{"compound": "SnNb3S8", "space_group": "P-3m1, no. 164", "method": "HSE06+D3(BJ)", "remark": "doubtful: the cell and its end members may not have kept one structure", "ΔE_mix vs. P-3m1 SnS2 and P-3m1 NbS2 [meV atom⁻¹]": 107.4}
{"compound": "NbSnS4", "space_group": "P2/m", "method": "HSE06+D3(BJ)", "remark": "doubtful: the cell and its end members may not have kept one structure", "ΔE_mix vs. P-3m1 SnS2 and P-3m1 NbS2 [meV atom⁻¹]": 99.16}